Calculated properties

| compound | symmetry | functional | result |
|---|---|---|---|
| InVTe3 | P21/m | r2SCAN+rVV10 | mean Bader basin volume (In) 22.8 Å³; mean Bader basin volume (V) 12.5 Å³; mean Bader basin volume (Te) 36.8 Å³ |
| InTaO4 | Pbcn | DFT (r2SCAN) | mean Bader basin volume (In) 11.2 Å³; mean Bader basin volume (Ta) 9.2 Å³; mean Bader basin volume (O) 12.8 Å³ |
| Bi1 Cl6 Cu1 Fr2 | Fm-3m | r2SCAN+rVV10 | mean Bader basin volume (Fr) 39.6 Å³; mean Bader basin volume (Bi) 20.5 Å³; mean Bader basin volume (Cu) 11.9 Å³; mean Bader basin volume (Cl) 29.2 Å³ |
| Ge2 Li1 Pt2 Y1 | P-3m1 | DFT (r2SCAN) | mean Bader basin volume (Li) 3.2 Å³; mean Bader basin volume (Y) 15.2 Å³; mean Bader basin volume (Pt) 26.0 Å³; mean Bader basin volume (Ge) 17.5 Å³ |
| C3H5N9O3 | P21 | r2SCAN+rVV10 | mean Bader basin volume (C) 6.4 Å³; mean Bader basin volume (H) 3.1 Å³; mean Bader basin volume (O) 16.4 Å³; mean Bader basin volume (N) 11.9 Å³ |
| Ac3SiSe2 | Immm | r2SCAN+rVV10 | mean Bader basin volume (Ac) 27.7 Å³; mean Bader basin volume (Si) 39.8 Å³; mean Bader basin volume (Se) 36.1 Å³ |
| Ag1 In1 Mg3 | Pm-3m | DFT (r2SCAN) | mean Bader basin volume (Mg) 8.2 Å³; mean Bader basin volume (Ag) 39.0 Å³; mean Bader basin volume (In) 41.7 Å³ |
| SrNi2Si | Pmmn | DFT (r2SCAN) | mean Bader basin volume (Sr) 20.2 Å³; mean Bader basin volume (Ni) 17.1 Å³; mean Bader basin volume (Si) 19.0 Å³ |
| potassium hexafluoroplumbate | P-3m1 | DFT (r2SCAN) | mean Bader basin volume (K) 19.1 Å³; mean Bader basin volume (Pb) 12.9 Å³; mean Bader basin volume (F) 15.4 Å³ |
| Br4 Sr1 Tl2 | C2/m | r2SCAN+rVV10 | mean Bader basin volume (Tl) 31.2 Å³; mean Bader basin volume (Sr) 19.2 Å³; mean Bader basin volume (Br) 38.7 Å³ |
| Ca2Pt4ZnSi3 | P-4m2 | DFT (r2SCAN) | mean Bader basin volume (Ca) 12.9 Å³; mean Bader basin volume (Pt) 24.9 Å³; mean Bader basin volume (Zn) 12.8 Å³; mean Bader basin volume (Si) 12.7 Å³ |
| Cu1 Nd1 O2 | R-3m | DFT (r2SCAN) | mean Bader basin volume (Nd) 17.4 Å³; mean Bader basin volume (Cu) 21.3 Å³; mean Bader basin volume (O) 15.1 Å³ |